First-principles data

compound & system & theory & Li migration energy E_m (vacancy mechanism) [eV] \\
\hline
half-Heusler LiNZn & ion: Li, by: vacancy, directions: 1 & r2SCAN (on a learned potential's structures, which DFT didn't relax again where its forces were small, with any size correction from that potential's own relaxations) & 1.65 \\